Task: estimate the RPBE//rev-vdW-DF2 result for the reaction 1/2 [NiCl2]2(g) + 5/2 SiH4(g) → NiSi2(s) + 1/2 SiCl4(g) + 5 H2(g) (remark: this method missed its lab check, putting depositions too far uphill).
Answer: ΔE_elec of reaction -2.96 eV, free energy change of the reaction at 200 °C, 1 bar of each gas -4.04 eV, free energy change of the reaction at 300 °C, 1 bar of each gas -4.23 eV and free energy change of the reaction at 400 °C, 1 bar of each gas -4.44 eV

Task: estimate the optB88-vdW//rev-vdW-DF2 result for the reaction 2 Ti(N(CH3)2)2Cl2(g) + 2 SiH4(g) → TiSi2(s) + TiCl4(g) + 4 CH3NCH2(g) + 6 H2(g) (remark: this method missed its lab check, putting depositions too far uphill).
Answer: ΔE_elec of reaction 5.96 eV, free energy change of the reaction at 200 °C, 1 bar of each gas 0.96 eV, free energy change of the reaction at 300 °C, 1 bar of each gas 0.10 eV and free energy change of the reaction at 400 °C, 1 bar of each gas -0.78 eV

Task: estimate the rev-vdW-DF2 result for the reaction Ti(N(CH3)2)4(g) + SiH3N(CH3)2(g) → TiSi(s) + HN(CH3)2(g) + 4 CH3NCH2(g) + 3 H2(g) (remark: this method missed its lab check, putting depositions too far uphill).
Answer: ΔE_elec of reaction 5.13 eV, free energy change of the reaction at 200 °C, 1 bar of each gas 0.63 eV, free energy change of the reaction at 300 °C, 1 bar of each gas -0.18 eV and free energy change of the reaction at 400 °C, 1 bar of each gas -0.99 eV

Q: What does optB88-vdW//rev-vdW-DF2 give for the reaction MoF₆(g) + 4 SiH₃N(CH₃)₂(g) → MoSi₂(s) + 2 SiHF₃(g) + 4 HN(CH₃)₂(g) + 3 H₂(g) (remark: this method missed its lab check, putting depositions too far uphill)?
A: The ΔE_elec of reaction is -6.43 eV, the free energy change of the reaction at 200 °C, 1 bar of each gas is -8.42 eV, the free energy change of the reaction at 300 °C, 1 bar of each gas is -8.87 eV and the free energy change of the reaction at 400 °C, 1 bar of each gas is -9.32 eV.